[scalar-relativistic r²SCAN] an isolated pair of neutral Li and Ne atoms, lowest electronic state found: highest occupied one-electron energy level at an internuclear separation of 0.6 Å = -2.75 eV, highest occupied one-electron energy level at an internuclear separation of 0.7 Å = -2.86 eV, highest occupied one-electron energy level at an internuclear separation of 0.8 Å = -2.92 eV, highest occupied one-electron energy level at an internuclear separation of 0.9 Å = -2.93 eV, highest occupied one-electron energy level at an internuclear separation of 1 Å = -2.92 eV, highest occupied one-electron energy level at an internuclear separation of 1.1 Å = -2.91 eV
[r²SCAN + a Boltzmann-Landauer line model] polycrystalline hcp Ru interconnect line with no liner, trench twice as deep as wide, 295 K, diffuse walls, grains as long as the conductor is wide (remark: not checked against measurements; some of the line model's inputs missed their lab checks; the comparison may favor copper; the functionals differ widely on the bulk resistivity; the grain boundaries' resistance may not be converged): ratio of line resistance to that of Cu with a 2 nm liner, 10 nm trench = 0.799, ratio of line resistance to that of Cu with a 2 nm liner, 20 nm trench = 1.59, ratio of line resistance to that of Cu with a 2 nm liner, 50 nm trench = 2.54
[scalar-relativistic r²SCAN] isolated neutral Be–S atom pair, lowest electronic state found: highest occupied one-electron energy level at an internuclear separation of 0.7 Å = -5.98 eV, highest occupied one-electron energy level at an internuclear separation of 0.8 Å = -5.83 eV, highest occupied one-electron energy level at an internuclear separation of 0.9 Å = -5.82 eV, highest occupied one-electron energy level at an internuclear separation of 1 Å = -5.91 eV, highest occupied one-electron energy level at an internuclear separation of 1.1 Å = -6.22 eV, highest occupied one-electron energy level at an internuclear separation of 1.2 Å = -6.64 eV
[DFT (r2SCAN)] purple gold [Fm3̄m]: mean Bader charge on gold = -3.61 e, mean Bader charge on aluminum = 1.81 e
[a collision-limit estimate on CCSD(T)//PBE0-D3(BJ)] gas-phase reaction Zr(NEt2)(OMe)3 → Zr(NEt2)(OMe)2 + OMe (remark: not checked against measurements): upper bound on log10(k∞/s⁻¹) at 200 °C = -32.9, upper bound on log10(k∞/s⁻¹) at 300 °C = -23.7, upper bound on log10(k∞/s⁻¹) at 400 °C = -17.3
[HSE06 on r²SCAN geometries] amorphous ternary oxide containing indium and gallium in a mole ratio of 3 to 1, In atom (bonded to 6 O at 2.12 to 2.30 Å), defect-free, quenched sample 4 (remark: such values missed their lab check, which had only other elements; a learned potential made the glass): ¹¹⁵In NQCC (C_Q) = 164 MHz
[CCSD(T)//ωB97X-D3(BJ)] the gas-phase dissociation RhF2Cl → RhFCl + F (remark: not checked against measurements): bond strength (BDE, 0 K) = 2.90 eV
[hybrid DFT (HSE06)] m-zirconium oxide, F-vacancy pair (F_O–V_O), in its lowest form at each charge (remark: not checked against measurements): formation energy change ΔE_form at the VBM for defect charge -1 and a -1.5% hydrostatic change in cell volume = 32 meV, formation energy change ΔE_form at the VBM for defect charge -1 and a +1.5% hydrostatic change in cell volume = -19 meV, change in defect formation energy at -2% biaxial strain in the (001) plane for charge state -1, with the Fermi level at the VBM = 233 meV, change in defect formation energy at +2% biaxial strain in the (001) plane for charge state -1, with the Fermi level at the VBM = -232 meV, ΔEf (q = -1, EF = E_VBM) at -1% strain under uniaxial stress along [100] = 44 meV, ΔEf (q = -1, EF = E_VBM) at +1% strain under uniaxial stress along [100] = -51 meV
[hybrid DFT (HSE06)] ferroelectric orthorhombic hafnium dioxide, C on the O site, charge +3, spin 1/2, on the O site with 4 Hf at a mean 2.18 Å, about C1 symmetry, nucleus: O with 4 Hf at 2.11 to 2.33 Å, 2.71 Å from the atom with the most spin (remark: the electron may be partly the host's own): local p-channel spin population (PAW-sphere projection) = 0.026 electrons
[DD-RSH-CAM] zircon-type ZrSiO₄, H in an interstitial position: minimum H–O interatomic distance in charge state +1 = 0.97 angstrom, minimum H–Si interatomic distance in charge state -1 = 1.62 angstrom
[CCSD(T)//ωB97X-D3(BJ)] the gas-phase dissociative electron attachment e⁻ + SF4Br → SF3Br⁻ + F (remark: not checked against measurements; a species has a lower, rearranged form; the neutral has a lower form): thermochemical reaction threshold ΔE(0 K) = -0.99 eV
[r²SCAN+rVV10] NH₂/NH-terminated amorphous Si₃N₄ (4.3 NH₂/nm², 4.3 NH/nm²), reaction N-H* + WCl5 → N-WCl4* + HCl at a full inhibitor layer of acetic acid (bound by AcOH + NH2* → C2H3O2* + NH3; 4.3 per nm²), less one molecule per cell,, 1.16 nm² cell (remark: not checked against measurements; an unconfirmed saddle; its edge-sharing tetrahedra may be unusually reactive; one patch of a glass that a learned potential made; the slab has a lower form): energy of the transition state with respect to the separated reactants = 0.17 eV, transition-state energy relative to the adsorbed state = 1.49 eV, TS energy on the inhibited surface relative to that on the uninhibited surface, each at its best site = 1.61 eV
[CCSD(T)//ωB97X-D3(BJ)] cleavage of the CH₂Cl–Cl bond in gas-phase CH₂Cl₂ (remark: not checked against measurements): bond strength (BDE, 0 K) = 3.31 eV
[LAK on r²SCAN geometries] amorphous InGaZnO4 of low density (5.53 g/cm³), O atom (bonded to 2 In, 1 Ga and 1 Zn; 3.57 Å from the defect) at an O vacancy (charge 0; the missing O was bonded to 2 In and 2 Ga; nearest metals Ga at 1.7 Å, In at 1.8 Å, In at 2.4 Å, Ga at 2.5 Å and In at 3.3 Å) (remark: such values missed their lab check; a learned potential made the glass): C_Q(¹⁷O) = 3.50 MHz
[ωB97M-V//ωB97X-D3(BJ)] gaseous RuH2(CO), name: carbonyldihydridoruthenium: E(anion, optimized) − E(anion, neutral geometry) = -0.49 eV
[transition-state theory on HSE06-D3(BJ)//r²SCAN+rVV10] (101) face of low cristobalite (SiO₂) bearing 4.9 F atoms per nm², etch step (*O)3SiF + FNO(g) → (*O)2SiF2 + *ONO (FNO breaking the Si-O back bond), 1.63 nm² cell (remark: r2SCAN+rVV10 missed its lab check on barriers; a lower path may exist): log₁₀ of the barrier-crossing rate (s⁻¹ per free site) from the gas phase at 25 °C and 1 Torr = -8.8, log₁₀ of the barrier-crossing rate (s⁻¹ per free site) from the gas phase at 250 °C and 1 Torr = -4.5, log₁₀ of the barrier-crossing rate (s⁻¹ per free site) from the gas phase at 600 °C and 1 Torr = -2.0, log₁₀[k(25 °C)/s⁻¹] for reaction from the adsorbed complex = -0.9, log₁₀[k(250 °C)/s⁻¹] for reaction from the adsorbed complex = 4.2
[rev-vdW-DF2] the reaction Al(N(CH3)2)(CH3)* → Al(N(CH3)2)* + CH3* on Al-terminated Al3Ti(110): aluminum-carbon distance in the activated complex (bond being broken) = 3.97 angstrom, ν‡ (magnitude of the imaginary frequency, fixed slab) = 172 1/cm, q_Bader(ads) at the TS = -1.44 e, zero-point energy correction to the forward activation energy = -0.05 eV
[PBE0-D3(BJ)//ωB97X-D3(BJ)] gas-phase dissociation SiF2(NEt2) → SiF2 + NEt2 (remark: not checked against measurements): bond strength (BDE, 0 K) = 2.08 eV
[r²SCAN + a Boltzmann size-effect model] Heusler ScNi₂Ga, averaged over orientations, single crystal with fully diffuse surfaces (remark: not checked against measurements; its bulk resistivity comes from a calculation that missed its lab check): 295 K resistivity of a square nanowire, 5 nm × 5 nm cross-section = 40.5 μΩ-cm, 295 K resistivity of a square nanowire, 10 nm × 10 nm cross-section = 30.7 μΩ-cm, 295 K resistivity of a square nanowire, 20 nm × 20 nm cross-section = 26.0 μΩ-cm, 295 K resistivity of a square nanowire, 50 nm × 50 nm cross-section = 23.3 μΩ-cm
[DFT (r2SCAN)] nickel monoaluminide [Pm3̄m], Co on the Ni site (remark: not checked against measurements; it's magnetic in only some functionals): relative formation energy of Co (most stable site = 0) under extreme Ni-rich conditions, at which a native defect forms at no energy cost = 0.00 eV, relative formation energy of Co (most stable site = 0) under extreme Al-rich conditions, at which a native defect forms at no energy cost = 0.00 eV, ΔEf relative to the most stable Co site (midpoint chemical potentials) = 0.00 eV
[RPBE + defect scattering theory] platinum monosilicide [Pnma], Pt monovacancy (remark: not checked against measurements; the crystal distorts easily, so it may depend on the cell): direction-averaged residual resistivity per atomic percent in the dilute limit = 36.6 μΩ cm per at.%
[r²SCAN+rVV10] amorphous SiOCN containing 11 atomic percent hydrogen (modeled as Si₄₀O₄₀N₁₈C₁₀H₁₄), reaction Si-N + HCl → Si-Cl + H-N of one molecule with one Si-N bond, at one 1.75 Å bond picked for a low product, with the attacked Si bonded to 2 O and 2 N, and the leaving N to 3 Si at angles of 125° and 126° to the bond (remark: the glass is a bond-switching model): ZPE correction to the energy of the reactant complex (relative to the isolated molecule and pristine glass) = 0.04 eV, ΔE_ZPE for the reaction (starting from the free gas and the empty glass) = 0.16 eV
[HSE06 ΔSCF on HSE06+D3(BJ) geometries] h-BN on monolayer MoS2, mean line of the regular Mo atoms inside the monolayer MoS2 in a stack (remark: one small model of the interface): core-level Mo 3d5/2 binding energy (from the valence band maximum of monolayer MoS2, calibrated to one measured line) = 228.30 eV
[RPBE//rev-vdW-DF2] CH3N(CH)CH2CN(CH3)CH3 adsorbed on Ni(111) (remark: the same calculation in rev-vdW-DF2 missed its lab check): reaction energy to form it from the gases CH₄, NH₃ and H₂ = 9.25 eV